Calculated properties

- Ru at the Σ11 (113)[1-10] symmetric tilt grain boundary in fcc Cu, substituting on the most compressed Cu site, one solute atom per 0.85 nm²: r²SCAN (remark: this method missed its lab check) segregation energy relative to a substitutional site in bulk Cu (negative = favorable segregation) 0.07 eV
- tin at the coincidence-site-lattice interface between copper (111) and tantalum-terminated rock-salt TaN(111), areal solute density 1/0.72 nm⁻², commensurate 13:9 surface cells, θ = 13.9°, ε(TaN) = -2.3%, -2.3%: PBEsol (remark: not checked against measurements; an idealized interface, with no sites tried inside the TaN; the partner has distorted) min E_seg vs. substitutional solute in bulk Cu (E_seg < 0: segregation favored) -0.35 eV
- indium at the coincidence-lattice interface of copper (111) with the oxygen-terminated (0001) face of α-quartz SiO2, areal solute density 1/0.66 nm⁻², commensurate 4:1 surface cells, θ = 0°, ε(SiO2) = 2.8%, 2.8%: PBEsol (remark: not checked against measurements; an idealized interface, with no sites tried inside the SiO2) min E_seg vs. substitutional solute in bulk Cu (E_seg < 0: segregation favored) -0.88 eV
- platinum at the coincidence-lattice interface of copper (111) with the (0001) face of β-phase Si3N4, areal solute density 1/0.50 nm⁻², commensurate 9:1 surface cells, θ = 0°, ε(Si3N4) = -0.3%, -0.3%: PBEsol (remark: not checked against measurements; an idealized interface, with no sites tried inside the Si3N4) min E_seg vs. substitutional solute in bulk Cu (E_seg < 0: segregation favored) -0.14 eV
- Mn at the coincidence boundary between Cu (001) and TiN (001), areal solute density 1/0.83 nm⁻², commensurate 13:9 surface cells, θ = 33.7°, ε(TiN) = 1.5%, 1.5%: PBEsol (remark: not checked against measurements; an idealized interface, with no sites tried inside the TiN) min E_seg vs. substitutional solute in bulk Cu (E_seg < 0: segregation favored) -0.53 eV
- interfacial Pt at coincident Cu(111)/Ru(0001), 1 solute per 0.72 nm², 13:12 surface unit cell match, twist angle 16.1°, Ru strain -2.7% and -2.7%: PBEsol (remark: not checked against measurements; an idealized interface, with no sites tried inside the Ru) min E_seg vs. substitutional solute in bulk Cu (E_seg < 0: segregation favored) 0.04 eV
- interfacial Cl at coincident Cu(111)/Ti(0001), 1 solute per 0.66 nm², 4:3 surface unit cell match, twist angle 30°, Ti strain -0.6% and -0.6%: PBEsol (remark: not checked against measurements; an idealized interface, with no sites tried inside the Ti; a lower, rearranged form isn't counted) min E_seg vs. substitutional solute in bulk Cu (E_seg < 0: segregation favored) -1.33 eV
- Ni at the Cu(111)/3C-SiC(111) coincidence interface with Si-terminated SiC, substitutional at the most loosely packed Cu site, 0.72 nm² per solute, 13:9 supercell matching, rotation 13.9°, in-plane strain in SiC of -1.4% and -1.4%: r²SCAN (remark: not checked against measurements; an idealized interface, with no sites tried inside the SiC) segregation energy relative to a substitutional site in bulk Cu (negative = favorable segregation) -0.06 eV